triclinic C$_{22}$H$_{25}$Br$_{2}$NO$_{2}$S$_{2}$Pb [P$\bar{1}$] by rVV10 -> E$_{form}$ -0.1 eV per atom
tetragonal barium tantalum sulfide BaTa$_{4}$S$_{6}$ [P4/mmm] by WC -> E$_{form}$ -1.2 eV per atom
orthorhombic BaSi2 [Pnma], at 8 GPa by DFT-r2SCAN -> d$_{max}$ from Ba to its first coordination shell 3.498 Å, volumetric strain -15.54 %
rhombohedral barium zinc selenide Ba$_{3}$ZnSe$_{4}$ [R$\bar{3}$c], uniaxially strained by +1.6% along [0001] by DFT-HSE06 -> lowest photon energy hν with α ≥ 10 μm⁻¹ 3.545 eV, R(589 nm) 16.38 %, index of refraction at 589 nm 2.360, optical extinction coefficient at a wavelength of 589 nm 0.000, index of refraction at 193 nm 2.363, optical extinction coefficient at a wavelength of 193 nm 1.857